Relaxed structures from a DFT study of Zn substituting for Rh at the Σ3 (111)[1-10] symmetric tilt grain boundary in CsCl-type RhAl

They can include metastable forms and reference structures, such as a clean host or a free molecule. Learned potentials proposed many of the starting structures, and made any amorphous part.

A periodic cell (Al64Rh63Zn), relaxed in r2SCAN:
128
Lattice="11.9142 0 0 0 11.9142 0 0 0 11.9142" pbc="T T T"
Rh 2.963 0 0.001
Rh 5.956 0 0
Rh 8.949 0 0
Zn 11.913 0 0
Rh 2.979 2.98 0
Rh 5.955 2.98 0
Rh 8.932 2.981 0
Rh 11.912 2.964 0
Rh 2.978 5.957 0
Rh 5.956 5.957 0
Rh 8.934 5.957 0
Rh 11.913 5.957 0
Rh 2.979 8.934 0.001
Rh 5.956 8.934 0.001
Rh 8.932 8.934 0
Rh -0.001 8.95 0.001
Al 1.503 1.504 1.505
Al 4.466 1.484 1.485
Al 7.446 1.484 1.485
Al 10.407 1.504 1.505
Al 1.483 4.466 1.485
Al 4.466 4.467 1.49
Al 7.446 4.467 1.49
Al 10.428 4.466 1.485
Al 1.483 7.448 1.485
Al 4.465 7.448 1.49
Al 7.446 7.448 1.49
Al 10.428 7.449 1.485
Al 1.504 10.41 1.505
Al 4.465 10.43 1.485
Al 7.446 10.43 1.485
Al 10.408 10.41 1.505
Rh 2.978 0 2.98
Rh 5.956 0 2.979
Rh 8.933 0 2.981
Rh 11.912 0 2.963
Rh 2.982 2.984 2.984
Rh 5.956 2.978 2.979
Rh 8.929 2.983 2.984
Rh 11.913 2.98 2.981
Rh 2.976 5.957 2.978
Rh 5.956 5.957 2.977
Rh 8.935 5.957 2.978
Rh 11.913 5.957 2.979
Rh 2.982 8.931 2.984
Rh 5.956 8.936 2.979
Rh 8.929 8.931 2.984
Rh 11.913 8.934 2.981
Al 1.483 1.484 4.468
Al 4.466 1.488 4.468
Al 7.445 1.488 4.468
Al 10.428 1.484 4.468
Al 1.487 4.467 4.468
Al 4.468 4.469 4.469
Al 7.444 4.469 4.47
Al 10.424 4.467 4.468
Al 1.487 7.448 4.468
Al 4.468 7.446 4.469
Al 7.444 7.446 4.47
Al 10.424 7.448 4.468
Al 1.483 10.43 4.468
Al 4.466 10.426 4.468
Al 7.445 10.426 4.468
Al 10.428 10.43 4.468
Rh 2.978 0 5.957
Rh 5.956 0 5.958
Rh 8.934 0 5.958
Rh 11.913 0 5.958
Rh 2.977 2.978 5.958
Rh 5.956 2.977 5.958
Rh 8.934 2.978 5.958
Rh 11.913 2.98 5.957
Rh 2.975 5.957 5.958
Rh 5.956 5.957 5.958
Rh 8.936 5.957 5.958
Rh 11.913 5.957 5.958
Rh 2.977 8.936 5.957
Rh 5.956 8.937 5.958
Rh 8.934 8.936 5.958
Rh 11.913 8.935 5.958
Al 1.483 1.484 7.447
Al 4.466 1.488 7.447
Al 7.445 1.488 7.447
Al 10.428 1.484 7.448
Al 1.487 4.467 7.447
Al 4.468 4.469 7.445
Al 7.444 4.469 7.446
Al 10.424 4.467 7.447
Al 1.487 7.448 7.447
Al 4.468 7.446 7.446
Al 7.444 7.446 7.446
Al 10.424 7.448 7.447
Al 1.483 10.43 7.447
Al 4.466 10.426 7.447
Al 7.445 10.426 7.447
Al 10.429 10.43 7.447
Rh 2.978 0 8.934
Rh 5.955 0 8.936
Rh 8.933 0 8.935
Rh 2.982 2.983 8.931
Rh 5.955 2.978 8.937
Rh 8.929 2.983 8.931
Rh 11.913 2.98 8.934
Rh 2.976 5.957 8.937
Rh 5.956 5.957 8.939
Rh 8.935 5.957 8.937
Rh 11.913 5.957 8.936
Rh 2.982 8.931 8.931
Rh 5.956 8.936 8.937
Rh 8.929 8.931 8.931
Rh 11.913 8.934 8.934
Rh 11.913 0 8.952
Al 1.503 1.504 10.41
Al 4.465 1.484 10.43
Al 7.446 1.484 10.43
Al 10.407 1.504 10.41
Al 1.483 4.466 10.43
Al 4.465 4.467 10.425
Al 7.446 4.467 10.425
Al 10.428 4.466 10.43
Al 1.483 7.448 10.43
Al 4.465 7.448 10.425
Al 7.446 7.448 10.425
Al 10.428 7.449 10.43
Al 1.504 10.41 10.41
Al 4.465 10.43 10.43
Al 7.446 10.43 10.43
Al 10.408 10.41 10.41

A periodic cell (Al56Rh55Zn), relaxed in r2SCAN with the first 20 atoms held:
112
Lattice="8.4246 0 0 4.2123 7.2959 0 0 0 24.8671" pbc="T T T"
Rh 2.106 1.216 0
Rh 6.318 1.216 0
Rh 4.212 4.864 0
Rh 8.425 4.864 0
Al 0 0 1.223
Al 4.212 0 1.223
Al 2.106 3.648 1.223
Al 6.318 3.648 1.223
Rh 4.212 2.432 1.934
Rh 8.425 2.432 1.934
Rh 6.318 6.08 1.934
Rh 10.531 6.08 1.934
Rh 4.212 2.432 22.933
Rh 8.425 2.432 22.933
Rh 6.318 6.08 22.933
Rh 10.531 6.08 22.933
Al 0 0 23.644
Al 4.212 0 23.644
Al 2.106 3.648 23.644
Al 6.318 3.648 23.644
Al 2.106 1.216 2.714
Al 6.318 1.217 2.708
Al 4.214 4.863 2.708
Al 8.423 4.863 2.708
Rh 4.212 -0.001 3.672
Rh 2.106 3.646 3.672
Rh 6.319 3.647 3.67
Rh 4.213 7.295 3.672
Al 4.211 2.43 4.48
Al 8.425 2.43 4.48
Al 6.319 6.079 4.48
Al 10.531 6.078 4.467
Rh 6.319 1.224 5.344
Rh 4.221 4.856 5.345
Rh 8.416 4.857 5.345
Rh 2.106 1.214 5.359
Al 2.106 3.645 6.205
Al 6.319 3.645 6.217
Al 4.213 7.293 6.205
Al 8.425 7.293 6.205
Rh 10.531 6.076 7.018
Rh 4.206 2.424 7.073
Rh 8.431 2.424 7.073
Rh 6.319 6.084 7.073
Al 6.319 1.215 7.932
Al 4.216 4.858 7.933
Al 8.421 4.857 7.933
Al 2.107 1.211 8.021
Rh 6.319 3.643 8.747
Rh 10.531 3.656 8.73
Rh 8.435 7.285 8.731
Rh 12.627 7.285 8.732
Al 4.149 2.39 9.725
Al 8.489 2.39 9.725
Al 6.319 6.145 9.723
Al 10.531 6.074 9.651
Rh 6.319 1.223 10.475
Rh 4.225 4.851 10.476
Rh 8.412 4.851 10.476
Al 6.318 3.641 11.194
Al 10.531 3.717 11.166
Al 8.49 7.252 11.167
Al 12.571 7.251 11.167
Zn 2.106 1.211 11.877
Rh 10.53 6.075 12.428
Rh 4.253 2.451 12.461
Rh 8.383 2.453 12.461
Rh 6.319 6.028 12.461
Al 10.531 3.654 13.643
Al 8.436 7.283 13.644
Al 12.626 7.283 13.644
Al 6.319 3.641 13.673
Rh 2.106 1.209 14.415
Rh 6.319 1.212 14.379
Rh 4.215 4.856 14.379
Rh 8.422 4.856 14.38
Al 4.217 2.429 15.168
Al 8.419 2.428 15.168
Al 6.318 6.068 15.168
Al 10.531 6.074 15.156
Rh 2.106 3.639 16.113
Rh 6.319 3.643 16.127
Rh 4.215 7.292 16.113
Rh 8.422 7.292 16.113
Al 6.318 1.208 16.923
Al 4.21 4.86 16.923
Al 8.427 4.86 16.924
Al 2.106 1.211 16.956
Rh 4.215 2.429 17.802
Rh 8.422 2.429 17.802
Rh 6.319 6.072 17.802
Rh 10.531 6.075 17.797
Al 2.106 3.646 18.656
Al 6.319 3.644 18.665
Al 4.211 7.292 18.656
Al 8.426 7.292 18.656
Rh 2.106 1.214 19.518
Rh 6.319 1.213 19.513
Rh 4.211 4.862 19.513
Rh 8.426 4.862 19.513
Al 4.213 2.43 20.395
Al 8.424 2.43 20.395
Al 6.319 6.077 20.394
Al 10.531 6.078 20.394
Rh 2.106 3.647 21.192
Rh 6.318 3.647 21.194
Rh 4.212 7.295 21.192
Rh 8.425 7.294 21.192
Al 2.106 1.216 22.164
Al 6.319 1.215 22.161
Al 4.212 4.864 22.16
Al 8.425 4.864 22.161

A periodic cell (Al56Rh55Zn), relaxed in r2SCAN with the first 20 atoms held:
112
Lattice="8.4246 0 0 4.2123 7.2959 0 0 0 24.8671" pbc="T T T"
Rh 2.106 1.216 0
Rh 6.318 1.216 0
Rh 4.212 4.864 0
Rh 8.425 4.864 0
Al 0 0 1.223
Al 4.212 0 1.223
Al 2.106 3.648 1.223
Al 6.318 3.648 1.223
Rh 4.212 2.432 1.934
Rh 8.425 2.432 1.934
Rh 6.318 6.08 1.934
Rh 10.531 6.08 1.934
Rh 4.212 2.432 22.933
Rh 8.425 2.432 22.933
Rh 6.318 6.08 22.933
Rh 10.531 6.08 22.933
Al 0 0 23.644
Al 4.212 0 23.644
Al 2.106 3.648 23.644
Al 6.318 3.648 23.644
Al 2.106 1.215 2.707
Al 6.318 1.215 2.707
Al 4.212 4.864 2.707
Al 8.424 4.863 2.702
Rh 2.106 3.647 3.674
Rh 6.318 3.647 3.674
Rh 4.212 7.295 3.676
Rh 8.424 7.294 3.674
Al 4.212 2.43 4.468
Al 8.424 2.429 4.473
Al 6.317 6.079 4.474
Al 10.532 6.079 4.474
Rh 8.424 4.861 5.346
Rh 2.105 1.213 5.356
Rh 6.319 1.214 5.356
Rh 4.212 4.862 5.356
Al 2.106 3.645 6.207
Al 6.318 3.645 6.207
Al 4.212 7.292 6.211
Al 8.424 7.292 6.207
Rh 4.212 2.428 7.053
Rh 8.424 2.428 7.071
Rh 6.318 6.075 7.071
Rh 10.53 6.076 7.071
Al 8.424 4.859 7.911
Al 2.105 1.211 7.953
Al 6.318 1.211 7.953
Al 4.212 4.861 7.954
Rh 4.212 0.005 8.747
Rh 2.114 3.638 8.747
Rh 6.31 3.638 8.747
Rh 4.211 7.292 8.755
Al 4.212 2.427 9.647
Al 8.424 2.398 9.707
Al 6.292 6.088 9.706
Al 10.556 6.089 9.706
Rh 8.424 4.858 10.409
Rh 2.147 1.233 10.533
Rh 6.276 1.234 10.534
Rh 4.211 4.811 10.533
Al 6.406 3.693 11.186
Al 10.441 3.693 11.186
Al 8.423 7.187 11.186
Al 4.211 7.29 11.204
Zn 4.212 2.428 12.434
Rh 8.424 2.46 12.434
Rh 6.346 6.059 12.434
Rh 10.503 6.06 12.433
Al 6.408 3.693 13.681
Al 10.443 3.693 13.681
Al 8.426 7.187 13.681
Al 4.213 7.291 13.663
Rh 2.149 1.234 14.333
Rh 6.277 1.234 14.334
Rh 4.213 4.811 14.334
Rh 8.425 4.858 14.458
Al 4.213 2.427 15.221
Al 8.425 2.398 15.16
Al 6.294 6.089 15.161
Al 10.557 6.089 15.161
Rh 4.213 0.005 16.12
Rh 2.115 3.638 16.119
Rh 6.311 3.638 16.12
Rh 4.213 7.292 16.112
Al 2.106 1.211 16.913
Al 6.319 1.211 16.914
Al 4.213 4.861 16.913
Al 8.425 4.859 16.956
Rh 4.213 2.428 17.814
Rh 8.425 2.428 17.796
Rh 6.319 6.076 17.796
Rh 10.531 6.076 17.796
Al 2.106 3.645 18.66
Al 6.319 3.645 18.66
Al 4.213 7.293 18.656
Al 8.425 7.292 18.66
Rh 2.106 1.214 19.511
Rh 6.319 1.213 19.511
Rh 4.213 4.862 19.511
Rh 8.425 4.861 19.52
Al 4.213 2.43 20.399
Al 8.425 2.429 20.394
Al 6.317 6.079 20.393
Al 10.532 6.079 20.393
Rh 2.106 3.647 21.193
Rh 6.319 3.647 21.193
Rh 4.212 7.295 21.191
Rh 8.425 7.294 21.193
Al 2.106 1.215 22.16
Al 6.319 1.215 22.16
Al 4.212 4.864 22.16
Al 8.425 4.863 22.165

A slab (Al56Rh55Zn), relaxed in r2SCAN with the first 20 atoms held:
112
Lattice="8.4246 0 0 4.2123 7.2959 0 0 0 36.31" pbc="T T F"
Rh 4.208 2.438 16.63
Rh 8.42 2.438 16.63
Rh 6.314 6.086 16.63
Rh 10.526 6.086 16.63
Al 4.208 0.006 17.323
Al 8.421 0.006 17.323
Al 6.314 3.654 17.323
Al 10.527 3.654 17.323
Rh 2.102 1.222 18.542
Rh 6.314 1.222 18.542
Rh 4.208 4.87 18.542
Rh 8.42 4.87 18.542
Al 4.208 0.006 19.759
Al 8.421 0.006 19.759
Al 6.314 3.654 19.759
Al 10.527 3.654 19.759
Rh 4.208 2.438 20.448
Rh 8.42 2.438 20.448
Rh 6.314 6.086 20.448
Rh 10.526 6.086 20.448
Zn 4.205 2.436 6.548
Rh 8.417 2.418 6.492
Rh 6.298 6.091 6.492
Rh 10.537 6.091 6.492
Al 8.417 0.002 7.105
Al 6.409 3.706 7.152
Al 10.426 3.706 7.152
Al 8.418 7.187 7.152
Rh 2.182 1.266 8.025
Rh 6.228 1.266 8.025
Rh 4.205 4.77 8.022
Rh 8.418 4.866 8.119
Al 8.418 2.414 8.874
Al 6.295 6.091 8.874
Al 10.541 6.091 8.874
Al 4.205 2.434 9.043
Rh 4.206 0.004 9.797
Rh 8.418 0.002 9.765
Rh 6.311 3.65 9.797
Rh 10.525 3.65 9.797
Al 2.096 1.216 10.578
Al 6.315 1.216 10.579
Al 4.206 4.87 10.577
Al 8.418 4.866 10.607
Rh 4.206 2.436 11.541
Rh 8.418 2.431 11.489
Rh 6.309 6.085 11.489
Rh 10.528 6.085 11.489
Al 4.206 0 12.323
Al 8.419 0.003 12.315
Al 6.316 3.653 12.323
Al 10.521 3.653 12.323
Rh 2.097 1.218 13.196
Rh 6.316 1.218 13.196
Rh 4.207 4.871 13.196
Rh 8.419 4.868 13.2
Al 4.207 2.436 14.094
Al 8.419 2.433 14.073
Al 6.31 6.085 14.073
Al 10.528 6.085 14.073
Rh 4.207 0.003 14.875
Rh 8.419 0.004 14.875
Rh 6.315 3.653 14.875
Rh 10.524 3.653 14.876
Al 2.1 1.221 15.835
Al 6.315 1.221 15.835
Al 4.207 4.87 15.835
Al 8.42 4.869 15.84
Al 2.102 1.221 21.248
Al 6.314 1.221 21.248
Al 4.208 4.87 21.248
Al 8.42 4.869 21.248
Rh 4.208 0.005 22.202
Rh 8.42 0.005 22.202
Rh 6.314 3.653 22.202
Rh 10.526 3.653 22.202
Al 4.208 2.437 23.013
Al 8.42 2.437 23.013
Al 6.314 6.085 23.013
Al 10.526 6.085 23.013
Rh 2.102 1.22 23.878
Rh 6.314 1.22 23.878
Rh 4.208 4.869 23.878
Rh 8.42 4.868 23.878
Al 4.208 0.004 24.754
Al 8.42 0.004 24.754
Al 6.314 3.652 24.754
Al 10.526 3.652 24.754
Rh 4.208 2.436 25.588
Rh 8.42 2.436 25.588
Rh 6.314 6.084 25.588
Rh 10.526 6.084 25.588
Al 2.102 1.22 26.476
Al 6.314 1.22 26.476
Al 4.208 4.868 26.476
Al 8.42 4.868 26.476
Rh 4.208 0.005 27.26
Rh 8.42 0.005 27.26
Rh 6.314 3.653 27.26
Rh 10.526 3.653 27.26
Al 4.208 2.437 28.317
Al 8.42 2.437 28.317
Al 6.314 6.085 28.317
Al 10.526 6.085 28.317
Rh 2.102 1.221 28.961
Rh 6.314 1.221 28.961
Rh 4.208 4.869 28.961
Rh 8.42 4.869 28.961
Al 4.208 0.004 29.819
Al 8.42 0.004 29.819
Al 6.314 3.652 29.819
Al 10.526 3.652 29.819

A slab (Al56Rh55Zn), relaxed in r2SCAN with the first 20 atoms held:
112
Lattice="8.4246 0 0 4.2123 7.2959 0 0 0 36.31" pbc="T T F"
Rh 4.208 2.438 16.63
Rh 8.42 2.438 16.63
Rh 6.314 6.086 16.63
Rh 10.526 6.086 16.63
Al 4.208 0.006 17.323
Al 8.421 0.006 17.323
Al 6.314 3.654 17.323
Al 10.527 3.654 17.323
Rh 2.102 1.222 18.542
Rh 6.314 1.222 18.542
Rh 4.208 4.87 18.542
Rh 8.42 4.87 18.542
Al 4.208 0.006 19.759
Al 8.421 0.006 19.759
Al 6.314 3.654 19.759
Al 10.527 3.654 19.759
Rh 4.208 2.438 20.448
Rh 8.42 2.438 20.448
Rh 6.314 6.086 20.448
Rh 10.526 6.086 20.448
Zn 4.208 4.87 5.927
Rh 8.421 2.438 6.498
Rh 4.208 2.46 6.496
Rh 6.297 6.074 6.497
Rh 10.544 6.074 6.497
Al 4.208 0.006 7.165
Al 8.42 0.042 7.177
Al 6.346 3.634 7.179
Al 10.495 3.634 7.179
Rh 2.121 1.209 8.081
Rh 6.296 1.209 8.081
Rh 8.421 4.891 8.082
Al 8.42 2.437 8.899
Al 4.208 2.504 8.882
Al 6.254 6.05 8.882
Al 10.587 6.05 8.883
Rh 4.208 0.005 9.799
Rh 8.42 0.016 9.807
Rh 6.323 3.647 9.807
Rh 10.517 3.647 9.807
Al 4.208 4.869 10.529
Al 2.106 1.218 10.596
Al 6.31 1.218 10.596
Al 8.42 4.874 10.596
Rh 4.208 2.448 11.488
Rh 8.42 2.438 11.537
Rh 6.304 6.079 11.488
Rh 10.536 6.079 11.488
Al 4.208 0.004 12.313
Al 8.42 0.006 12.325
Al 6.315 3.652 12.326
Al 10.525 3.652 12.326
Rh 2.111 1.216 13.202
Rh 6.305 1.216 13.202
Rh 4.208 4.869 13.195
Rh 8.42 4.88 13.202
Al 4.208 2.438 14.071
Al 8.42 2.437 14.08
Al 6.313 6.084 14.071
Al 10.527 6.084 14.071
Rh 4.208 0.005 14.879
Rh 8.42 0.006 14.877
Rh 6.315 3.653 14.877
Rh 10.526 3.653 14.877
Al 2.103 1.221 15.835
Al 6.313 1.221 15.835
Al 4.208 4.87 15.83
Al 8.42 4.871 15.835
Al 2.102 1.222 21.247
Al 6.314 1.222 21.247
Al 4.208 4.87 21.247
Al 8.42 4.87 21.247
Rh 4.208 0.006 22.202
Rh 8.42 0.006 22.202
Rh 6.314 3.654 22.202
Rh 10.526 3.654 22.202
Al 4.208 2.438 23.013
Al 8.42 2.438 23.013
Al 6.314 6.086 23.013
Al 10.526 6.086 23.013
Rh 2.102 1.222 23.878
Rh 6.314 1.222 23.878
Rh 4.208 4.87 23.878
Rh 8.42 4.87 23.878
Al 4.208 0.006 24.754
Al 8.42 0.006 24.754
Al 6.314 3.654 24.754
Al 10.526 3.654 24.754
Rh 4.208 2.438 25.588
Rh 8.42 2.438 25.588
Rh 6.314 6.086 25.588
Rh 10.526 6.086 25.588
Al 2.101 1.222 26.476
Al 6.314 1.222 26.476
Al 4.208 4.87 26.475
Al 8.42 4.87 26.476
Rh 4.207 0.007 27.26
Rh 8.42 0.007 27.26
Rh 6.314 3.655 27.26
Rh 10.526 3.655 27.26
Al 4.207 2.439 28.317
Al 8.42 2.439 28.317
Al 6.314 6.087 28.317
Al 10.526 6.087 28.317
Rh 2.101 1.224 28.96
Rh 6.314 1.224 28.96
Rh 4.207 4.872 28.96
Rh 8.42 4.872 28.96
Al 4.207 0.007 29.819
Al 8.42 0.007 29.819
Al 6.314 3.655 29.819
Al 10.526 3.655 29.819

A slab (Al56Rh55Zn), relaxed in r2SCAN with the first 20 atoms held:
112
Lattice="8.4246 0 0 4.2123 7.2959 0 0 0 36.31" pbc="T T F"
Rh 4.208 2.438 16.63
Rh 8.42 2.438 16.63
Rh 6.314 6.086 16.63
Rh 10.526 6.086 16.63
Al 4.208 0.006 17.323
Al 8.421 0.006 17.323
Al 6.314 3.654 17.323
Al 10.527 3.654 17.323
Rh 2.102 1.222 18.542
Rh 6.314 1.222 18.542
Rh 4.208 4.87 18.542
Rh 8.42 4.87 18.542
Al 4.208 0.006 19.759
Al 8.421 0.006 19.759
Al 6.314 3.654 19.759
Al 10.527 3.654 19.759
Rh 4.208 2.438 20.448
Rh 8.42 2.438 20.448
Rh 6.314 6.086 20.448
Rh 10.526 6.086 20.448
Zn 2.102 1.222 5.584
Rh 4.163 2.411 6.479
Rh 8.466 2.411 6.479
Rh 6.314 6.141 6.477
Rh 10.527 6.087 6.486
Al 6.314 3.654 7.102
Al 10.527 3.688 7.131
Al 8.45 7.285 7.134
Al 12.603 7.285 7.134
Rh 6.314 1.243 8.072
Rh 4.226 4.859 8.072
Rh 8.402 4.859 8.072
Rh 2.102 1.222 8.158
Al 4.214 2.441 8.897
Al 8.415 2.441 8.897
Al 6.314 6.079 8.895
Al 10.526 6.085 8.877
Rh 4.208 0.005 9.791
Rh 8.42 0.005 9.791
Rh 6.314 3.654 9.801
Rh 10.526 3.654 9.791
Al 2.102 1.221 10.633
Al 6.314 1.22 10.585
Al 4.207 4.87 10.584
Al 8.421 4.87 10.584
Rh 4.209 2.439 11.503
Rh 8.419 2.439 11.503
Rh 6.314 6.084 11.502
Rh 10.526 6.086 11.493
Al 4.21 0.004 12.319
Al 8.418 0.004 12.319
Al 6.314 3.653 12.32
Al 10.526 3.656 12.319
Rh 2.102 1.222 13.209
Rh 6.314 1.221 13.199
Rh 4.207 4.871 13.199
Rh 8.421 4.871 13.199
Al 4.209 2.438 14.076
Al 8.419 2.438 14.076
Al 6.314 6.084 14.076
Al 10.526 6.085 14.073
Rh 4.208 0.005 14.877
Rh 8.42 0.005 14.877
Rh 6.314 3.654 14.877
Rh 10.526 3.654 14.877
Al 2.102 1.222 15.839
Al 6.314 1.221 15.834
Al 4.207 4.87 15.834
Al 8.421 4.87 15.834
Al 2.102 1.222 21.245
Al 6.314 1.224 21.238
Al 4.21 4.869 21.238
Al 8.418 4.869 21.237
Rh 4.206 0.006 22.209
Rh 8.422 0.006 22.209
Rh 6.314 3.653 22.204
Rh 10.526 3.651 22.21
Al 4.206 2.436 23.007
Al 8.421 2.436 23.007
Al 6.314 6.087 23.007
Al 10.526 6.085 22.97
Rh 2.101 1.221 23.897
Rh 6.314 1.229 23.883
Rh 4.215 4.863 23.882
Rh 8.412 4.863 23.882
Al 0.005 0.009 24.761
Al 4.198 0.009 24.761
Al 10.526 3.642 24.762
Al 6.314 3.652 24.75
Rh 10.526 6.084 25.519
Rh 4.196 2.428 25.61
Rh 8.431 2.428 25.61
Rh 6.314 6.096 25.609
Al 6.313 1.226 26.459
Al 4.213 4.863 26.458
Al 8.414 4.863 26.458
Al 2.101 1.219 26.56
Rh 0.017 0.015 27.319
Rh 4.186 0.015 27.319
Rh 2.101 3.626 27.318
Rh 6.314 3.651 27.271
Al 10.526 6.08 27.967
Al 4.177 2.417 28.255
Al 8.45 2.417 28.255
Al 6.314 6.113 28.252
Rh 6.314 1.248 28.99
Rh 4.232 4.852 28.99
Rh 8.395 4.852 28.99
Al 6.313 3.646 29.797
Al 10.526 4.178 29.874
Al 8.88 7.033 29.872
Al 12.172 7.033 29.872
